Compound	Symmetry	Method	avg. Fermi velocity v_F [10⁵ m/s]	Drude plasma energy ħω_p averaged over directions [eV]	Directionally averaged resistivity–mean free path product [10⁻¹⁶ Ω m²]
L12 Au3Ag	Pm-3m	PBEsol	9.445	7.945	9.602